Calculated properties

When Sr3GeO4(O2) in Cmc21 is calculated with derived from HSE06, and from the study of self-trapping (r2SCAN+rVV10, with the carrier's self-interaction removed), with any spin-orbit correction, the theoretical band gap, with any spin-orbit shift, less the depth of the self-trapped hole's level is 2.25 eV. We ran derived from HSE06, and from the study of self-trapping (r2SCAN, with the carrier's self-interaction removed), with any spin-orbit correction on Al1 F19 H20 Mg3 O21 Zn16 in P1 and found that its theoretical band gap, with any spin-orbit shift, less the depth of the self-trapped hole's level is 2.52 eV. When H2 K2 S1 Se1 in Pm is calculated with derived from HSE06, and from the study of self-trapping (r2SCAN+rVV10, with the carrier's self-interaction removed), with any spin-orbit correction, the theoretical band gap, with any spin-orbit shift, less the depth of the self-trapped hole's level is 1.97 eV. We ran derived from HSE06, and from the study of self-trapping (r2SCAN, with the carrier's self-interaction removed), with any spin-orbit correction on Ge8 Li16 O33 Zn8 in P1 and found that its theoretical band gap, with any spin-orbit shift, less the depth of the self-trapped hole's level is 1.81 eV. We ran derived from HSE06, and from the study of self-trapping (r2SCAN, with the carrier's self-interaction removed), with any spin-orbit correction on KAsO3 in P-1 and found that its theoretical band gap, with any spin-orbit shift, less the depth of the self-trapped hole's level is 2.68 eV. We ran derived from HSE06, and from the study of self-trapping (r2SCAN, with the carrier's self-interaction removed), with any spin-orbit correction on Al1 Cl4 In1 in P212121 and found that its theoretical band gap, with any spin-orbit shift, less the depth of the self-trapped hole's level is 1.90 eV. When Ba2 O9 Sr3 in C2/m is calculated with derived from HSE06, and from the study of self-trapping (r2SCAN, with the carrier's self-interaction removed), with any spin-orbit correction, the theoretical band gap, with any spin-orbit shift, less the depth of the self-trapped hole's level is 1.96 eV. We ran derived from HSE06, and from the study of self-trapping (r2SCAN, with the carrier's self-interaction removed), with any spin-orbit correction on H2 O8 Si2 Sr5 in P21/c and found that its theoretical band gap, with any spin-orbit shift, less the depth of the self-trapped hole's level is 1.09 eV. When Na3Zn4InF12 in R3 is calculated with derived from HSE06, and from the study of self-trapping (r2SCAN+rVV10, with the carrier's self-interaction removed), with any spin-orbit correction, the theoretical band gap, with any spin-orbit shift, less the depth of the self-trapped hole's level is 1.54 eV. When Bi1 Ca1 O6 Sr1 Ta1 in P21 is calculated with derived from HSE06, and from the study of self-trapping (r2SCAN, with the carrier's self-interaction removed), with any spin-orbit correction, the theoretical band gap, with any spin-orbit shift, less the depth of the self-trapped hole's level is 1.98 eV. When CsTeO2F in P21/c is calculated with derived from HSE06, and from the study of self-trapping (r2SCAN+rVV10, with the carrier's self-interaction removed), with any spin-orbit correction, the theoretical band gap, with any spin-orbit shift, less the depth of the self-trapped hole's level is 2.67 eV. When Nb4 O11 in P1 is calculated with derived from HSE06, and from the study of self-trapping (r2SCAN, with the carrier's self-interaction removed), with any spin-orbit correction, the theoretical band gap, with any spin-orbit shift, less the depth of the self-trapped hole's level is 1.53 eV.